Simulation summary

SiSn (P3m1), As substituting for Sn (site 4 of 6), 1 in 18 by PBEsol (remark: doubtful) => density of states within about 0.4 eV of the Fermi level 0.192 states/eV per atom
CoNi2 (P-3m1), (0001) surface, 12.0 Å film by LDA => surface energy 2.82 J/m2
monoclinic ordered Zn3Al0.5Ga1.5O6 (Pm) by PBE => hole mass (harmonic mean over directions) 0.985 m_e, energy of mixing from Zn3Ga2O6 and Zn3Al2O6 in the R3m structure 15.04 meV/atom
barium tin sulfide (BaSnS2), (010) surface slab, approximately 12 Å thick, with Ca on the outermost Ba sites by PBEsol => electron affinity 2.66 eV